First-principles data

| formula | space group | functional | formation energy [eV/atom] |
|---|---|---|---|
| K5CuO2Te | P4/mmm | r2SCAN | -1.24 |
| tetragonal CaTiPt6 | P4/mmm, tetragonal | PET-MAD-S 1.6 (machine-learned potential) | -0.83 |